DFT results

When CdCN<sub>2</sub> (cadmium carbodiimide) [R-3m, No. 166] is calculated with DFT-PBEsol (remark: without LO-TO splitting), the highest zone-center phonon frequency is 2042 cm-1.
We ran DFT (r2SCAN) on Si<sub>5</sub>CGe<sub>4</sub> [R3m, No. 160] (-3% axial strain in the [0001] direction) (remark: without LO-TO splitting) and found that its highest zone-center phonon frequency is 774 cm-1.
We ran PET-OMAD-S (machine-learned potential) on In3GaAs2Bi2 [Pmm2] (remark: without LO-TO splitting) and found that its highest zone-center phonon frequency is 205 cm-1.
We ran MACE-MPA-0 (machine-learned potential) on lanthanum yttrium oxide (La<sub>3</sub>YO) [Pm-3m, No. 221] (under 0.5 GPa) (remark: without LO-TO splitting) and found that its highest zone-center phonon frequency is 266 cm-1.
When intermetallic Co<sub>2</sub>FeAl [Fm-3m, No. 225] (under uniaxial strain of +1.5% in the [111] direction, other dimensions fixed) is calculated with EAM (force field) (remark: without LO-TO splitting), the highest zone-center phonon frequency is 337 cm-1.
We ran DFT (r2SCAN) on ordered Hg<sub>0.4</sub>Mg<sub>0.6</sub>S<sub>0.6</sub>Te<sub>0.4</sub> [R3m, No. 160] (remark: without LO-TO splitting) and found that its highest zone-center phonon frequency is 370 cm-1.
We ran HISS on intermetallic HfAg<sub>2</sub>Zn [Fm-3m, No. 225] (remark: without LO-TO splitting) and found that its highest zone-center phonon frequency is 156 cm-1.
When hafnium scandium gallium antimonide (HfSc<sub>3</sub>Ga<sub>4</sub>Sb<sub>4</sub>) [I4mm, No. 107] (lattice fixed to that of HfTi<sub>3</sub>Ga<sub>4</sub>Sb<sub>4</sub>) is calculated with DFT-PBEsol (remark: without LO-TO splitting), the highest zone-center phonon frequency is 314 cm-1.
When inverse perovskite InLa<sub>3</sub>O (+0.75% axial strain in the [110] direction) is calculated with hybrid DFT (HSE06) (remark: without LO-TO splitting), the highest zone-center phonon frequency is 339 cm-1.
When intermetallic CoCu<sub>3</sub> [R-3m, No. 166] is calculated with DFT (r2SCAN) (remark: without LO-TO splitting), the highest zone-center phonon frequency is 269 cm-1.
When yavapaiite-type ZrBaP<sub>2</sub>O<sub>8</sub> is calculated with DFT (r2SCAN) (remark: without LO-TO splitting), the highest zone-center phonon frequency is 1192 cm-1.
When PtZn2 [P-3m1] is calculated with DFT-PBEsol (remark: without LO-TO splitting), the highest zone-center phonon frequency is 207 cm-1.
We ran r²SCAN+D3(BJ) on molybdenum vanadium selenide (MoVSe<sub>4</sub>) [P-6m2, No. 187] (remark: without LO-TO splitting) and found that its highest zone-center phonon frequency is 361 cm-1.
When CsMg4PAs2 [P4/mmm] (+2% biaxial strain in the (100) plane, other dimensions held) is calculated with DFT (LDA) (remark: without LO-TO splitting), the highest zone-center phonon frequency is 317 cm-1.
We ran DFT-PBEsol on Sr<sub>2</sub>P<sub>2</sub>O<sub>7</sub> (distrontium diphosphate) [C2/m, No. 12] (+1.12% shear deformation between [001] and [010]) (remark: without LO-TO splitting) and found that its highest zone-center phonon frequency is 1075 cm-1.
We ran DFT-PBEsol on InSrS<sub>2</sub>Cl [C2/m, No. 12] (remark: without LO-TO splitting) and found that its highest zone-center phonon frequency is 303 cm-1.
When HfScYMgO<sub>6</sub> [R3, No. 146] (-3.6% biaxial strain parallel to (0001)) is calculated with DFT-PBEsol (remark: without LO-TO splitting), the highest zone-center phonon frequency is 699 cm-1.
We ran SevenNet-l3i5 (machine-learned potential) on NaRb<sub>5</sub>O<sub>2</sub>Te [P4/mmm, No. 123] (remark: without LO-TO splitting) and found that its highest zone-center phonon frequency is 404 cm-1.
We ran MACE-MPA-0 (machine-learned potential) on LaAuAl [C2/m] (remark: without LO-TO splitting) and found that its highest zone-center phonon frequency is 275 cm-1.
We ran r²SCAN+D3(BJ) on ordered In<sub>0.75</sub>Ga<sub>0.25</sub>Se<sub>0.5</sub>S<sub>0.5</sub> [R3m, No. 160] (remark: without LO-TO splitting) and found that its highest zone-center phonon frequency is 292 cm-1.
We ran DFT (r2SCAN) on intermetallic PdAl<sub>2</sub> [Fm-3m, No. 225] (+2.25% shear deformation between [110] and [001]) (remark: without LO-TO splitting) and found that its highest zone-center phonon frequency is 281 cm-1.
We ran hybrid DFT (HSE06) on CuAgZnSiSe4 [I-4] (remark: without LO-TO splitting) and found that its highest zone-center phonon frequency is 415 cm-1.
When ordered KNa<sub>0.5</sub>Li<sub>0.5</sub>ZnSe<sub>2</sub> [C222, No. 21] is calculated with DFT-PBEsol (remark: without LO-TO splitting), the highest zone-center phonon frequency is 393 cm-1.
When cesium sodium zinc fluoride (Cs<sub>2</sub>NaZnF<sub>6</sub>) [Fm-3m, No. 225] is calculated with DFT (r2SCAN) (remark: without LO-TO splitting), the highest zone-center phonon frequency is 408 cm-1.